DFT results

Calculations on the NaBTiO4 (100) surface [No. 82] (12.3 Å thick) with r2SCAN meta-GGA yield a computed band gap of 1.37 eV.

With DFT (PBEsol), we obtain for Mo3Co [No. 223] a near-Fermi-level density of states (DOS, window half-width ≈ 0.4 eV) of 1.160 states/eV per atom, a spin polarisation of the electronic states near the Fermi level of -13.44 %, a Voigt–Reuss–Hill shear modulus of 119.5 GPa, an isotropic Young's modulus in the Voigt–Reuss–Hill (VRH) scheme of 312.7 GPa, an elastic modulus C11 of 512.5 GPa and an elastic modulus C12 of 151.6 GPa.

Calculations on the point defect Pt_{Ba}⁰ in Ba2CaPt7B2 [No. 12] (36-atom cell, chemical potentials of the pure elements) with rev-vdW-DF2 (remark: doubtful: it includes the strain energy of another functional's geometry) yield a defect formation energy of 2.83 eV.

Calculations on Ga2AlAs3 [C2221] with vdW-DF2 yield a computed widest DOS gap near the Fermi level EF of 0.871 eV and a computed HOMO-LUMO gap of 0.871 eV.